Calculated properties

| Formula | Symmetry | System | Functional | Remark | Result |
|---|---|---|---|---|---|
| rhombohedral CsLaS2 | #166 | - | BLYP | - | volume 35 Å³ per atom |
| Al4BSb5 | R3m | - | optB86b-vdW | - | density of states within about 0.2 eV of the Fermi level 0.036 states/eV per atom |
| SnAs | P63/mmc | - | hybrid DFT (HSE06) | doubtful | mean Fermi velocity 12.79 10⁵ m/s |
| SrTiF5 | C2/c | at 4.5 GPa | r2SCAN+D3(BJ) | - | volume 13 Å³ per atom |